formula  system  method  remark  energy gained by binding 2 separate interstitial H atoms from 5.0 Å into a-InGaZnO4 (positive if bound), E_F at the bottom of the a-InGaZnO4 conduction band [eV]
O vacancy decorated with 2 H near the interface of amorphous SiO2 on amorphous InGaZnO4 (model no. 2)  in the amorphous InGaZnO4, 6.6 Å away from interface 1  HSE06  one site in one model; the passivant doesn't stay bonded at the defect; includes a wider rearrangement of the stack; an unsure charge correction; not checked against measurements  2.87